First-principles data

At the r²SCAN level, tetragonal AlCuHf2 (space group P4/mmm) shows a Fermi-level DOS projected onto Hf 5d orbitals (per eV per Hf atom) of 0.97, a Fermi-level DOS projected onto Cu 3d orbitals (per eV per Cu atom) of 0.11 and a Fermi-level DOS projected onto Al 3p orbitals (per eV per Al atom) of 0.16.